Calculated properties

Compound, Symmetry, System, Method, Result
Fe2YSi2 (001) surface, "I4/mmm, No. 139", half a layer of Y termination above Si, r²SCAN, site-projected magnetic moment of the outermost Fe atoms 2.56 μB
Co3Fe2Ge (01-12) surface, "P-3m1, No. 164", Co3Fe2Ge termination above Co3Fe2Ge, r²SCAN, site-projected magnetic moment of the outermost Fe atoms 3.16 μB; site-projected magnetic moment of the outermost Co atoms 1.74 μB
VSiF6 (10-14) surface, "R-3, No. 148", F termination above F and VSiF2, r2SCAN+U, site-projected magnetic moment of the outermost V atoms 2.25 μB
RuRhSr2O6 (10-14) surface, "R-3, No. 148", half a layer of O termination above half a layer of O and Sr2RhRuO2, r²SCAN, site-projected magnetic moment of the outermost Ru atoms 1.12 μB
Ir2Gd5 (100) surface, "C2/c, No. 15", Gd termination above Ir, r²SCAN, site-projected magnetic moment of the outermost Gd atoms 7.29 μB
Ir3MnBa2O12 (0001) surface, "R-3m, No. 166", half a layer of Mn termination above Ba, r²SCAN, site-projected magnetic moment of the outermost Mn atoms 2.27 μB; site-projected magnetic moment of the outermost Ir atoms 0.45 μB
InNiSr3O6 (010) surface, "C2/c, No. 15", 2 Sr termination above 2 O, r2SCAN+U, site-projected magnetic moment of the outermost Ni atoms 1.01 μB
FeSeO3F (010) surface, "P2_1/c, No. 14", "F (out of O2F) termination above half a layer of Fe, Se, O, O2F, 2 O (out of O2F) and O", r2SCAN+U, site-projected magnetic moment of the outermost Fe atoms 3.71 μB
VHfGe (001) surface, "P4/nmm, No. 129", Hf termination above Ge, r²SCAN, site-projected magnetic moment of the outermost V atoms 0.75 μB
W3RbCl9 (0001) surface, "P-3, No. 147", Rb termination above 6 Cl, r2SCAN+U, site-projected magnetic moment of the outermost W atoms 1.56 μB
RuYCaSrO6 (010) surface, "Pc, No. 7", O termination above O and Ca, r²SCAN, site-projected magnetic moment of the outermost Ru atoms 1.37 μB
Heusler Co2TiSn, Fm-3m, "(110) surface, ending in Co2TiSn over Co2TiSn", r²SCAN, site-projected magnetic moment of the outermost Co atoms 1.29 μB